DFT results

ScGa2AlO6 [C2/c], (001) surface, 10.3 Å film by HSE06 => calculated direct band gap 4.386 eV
In7As5Sb2 [Immm], neutral As interstitial, 28-atom cell by vdW-DF3-opt1 => DOS near E$_F$ (about ±0.4 eV) 0.408 states/eV per atom
Ca$_2$Pt$_4$Zn$_3$Ga [P$\bar{4}$m2], neutral Ca self-interstitial, 30-atom supercell, referenced to the pure elements by PET-OMat-S (machine-learned potential) => formation energy E$_f$ 1.74 eV
LiAgC$_2$ [P$\bar{6}$m2] by PBEsol => volume 16.1 Å3/atom
Cu$_7$Al [Fm$\bar{3}$m], substitutional Ga impurity at the Al site, 1 out of 4 by r2SCAN+SOC => ΔE$_{sub}$ 0.30 eV
cobalt phosphosulfide(010) surface [P2$_1$/c], 10.7 Å thick film by PBEsol => VBM depth below vacuum 5.02 eV
Pb$_5$Se$_2$Te$_3$ [C2/m] by r²SCAN => a-axis length 7.828 Å, lattice constant b 4.518 Å, lattice parameter c 18.63 Å
GeSiO$_4$(001) surface [P$\bar{4}$2$_1$m], 5.6 Å thick film by r²SCAN => mean nearest-neighbor separation 1.684 Å, film thickness t from the outermost nuclear positions 5.599 Å, minimum interatomic distance 1.662 Å
LaPdGeN [P4/nmm], substitutional O impurity at the N site, 1 out of 8 by PBEsol => DOS near E$_F$ (about ±0.4 eV) 0.387 states/eV per atom
MnFe$_2$Ge(110) surface [F$\bar{4}$3m], 6.0 Å thick film by HSE06 => DOS near E$_F$ (about ±0.2 eV) 0.214 states/eV per atom, spin polarization P close to the Fermi level -3.27 %, maximum local spin moment 3.932 μB
Hf$_2$Zr$_2$S$_5$Te$_3$ [Pm], two-dimensional structure, 3 layers thick by LDA => DOS near E$_F$ (about ±0.2 eV) 0.125 states/eV per atom
CuBiSF2 [Cmcm] by HSE06 => calculated bandgap 3.12 eV
MgLaSn [P$\bar{6}$2m], substitutional Zr impurity at the La site, 1 out of 9 by LDA => DOS near E$_F$ (about ±0.4 eV) 0.747 states/eV per atom
Sc$_3$Hf$_2$ZrN$_6$ [C2/m], substitutional Bi impurity at the Sc site (site 2 of 2), 1 out of 12 by HSE06 (remark: doubtful: it includes the strain energy of another functional's geometry) => ΔE$_{sub}$ 8.54 eV
RuNi2Cu2Al5 [P4/mmm], (110) surface, 4.2 Å film by PBEsol => surface energy per unit area 1.76 J/m^2
HP2-SiS2 [P21/c], Li substituting for Si (site 2 of 3), 1 in 12 by r²SCAN => net spin magnetization integrated over the cell 1 μB, maximum local spin moment 0.302 μB
Au$_8$InSn$_2$(100) surface [C2/m], 7.4 Å thick film by r²SCAN => DOS near E$_F$ (about ±0.2 eV) 0.370 states/eV per atom
Hf$_2$NiCu$_3$Ga$_2$(11$\bar{2}$0) surface [P3m1], 10.3 Å thick film by PBEsol => electron work function 4.65 eV
Au$_3$Sn$_2$Ge$_2$(001) surface [C2/m], 12.5 Å thick film by HSE06 => calculated bandgap 0.00 eV
Ca2Sn4BiSb3 [Pm] by PBEsol => mixing energy relative to CaSn$_2$Bi$_2$ and CaSn$_2$Sb$_2$ in the Cmcm structure -1.705 meV per atom
SrAuP, (100)-oriented film, ≈8-Å-thick layer with the outermost Au substituted by Ag, indices in the ordered crystal's lattice basis by PBEsol => electron work function 3.14 eV
Cd$_8$O$_2$Se$_5$S [P1] by PBEsol => enthalpy of formation -0.66 eV atom⁻¹
K2CuNbS4 [Fddd], Zn substituting for Cu, 1 in 4 by MVS => net spin magnetization integrated over the cell 1.001 μB, maximum local spin moment 0.297 μB
cation-ordered rocksalt lithium orthoniobate by RS-DDH => calculated largest eigenvalue gap in the neighborhood of the Fermi level 6.442 eV, calculated HOMO-LUMO gap 6.442 eV